Compound & Symmetry & System & Theory & Remark & Result \\
\hline
SrTe$_2$(100) surface & I4/mcm, No. 140 & 3.5 Å film & r2SCAN+SOC & - & electron affinity (EA) 3.60 eV \\
monoclinic ClErH$_{2}$O$_{2}$ & P2$_{1}$/m & - & DFT (PBEsol) & - & lattice parameter a 6.162 Å; unit-cell parameter b 3.559 Å; lattice parameter c 6.479 Å \\
IrZn$_8$(100) surface & I4/mmm, No. 139 & 12.2 Å film & HISS & - & work function Φ 3.92 eV \\
potassium niobate & P4mm, No. 99 & Cr$_{\mathrm{Nb}}$, 16.7% Cr & LDA+U & - & net magnetic moment of the simulation cell (spin only) 1 μB; largest single-site spin moment (m$_{max}$) 1.223 μB \\
Ru$_3$Pt$_2$ & I4/mmm, No. 139 & Ga$_{\mathrm{Pt}}$, 1 in 10 & r2SCAN+rVV10 & doubtful: it includes the strain energy of another functional's geometry & ΔE$_{sub}$ -0.55 eV \\
PtCoCu2Al4 & I4/mmm & - & HSE06 hybrid DFT & - & calculated bandgap energy 0.00 eV \\
HfGe$_2$BiO$_8$ & I$\bar{4}$m2, No. 119 & - & SevenNet-0 (machine-learned potential) & - & formation energy per atom -1.95 eV/atom \\
ordered Cd$_{0.2}$Hg$_{0.8}$Se$_{0.2}$Te$_{0.8}$(100) surface & Imm2, No. 44 & 9.1 Å film & mBEEF & doubtful: it includes the strain energy of another functional's geometry & γ$_{surf}$ 0.14 J m⁻² \\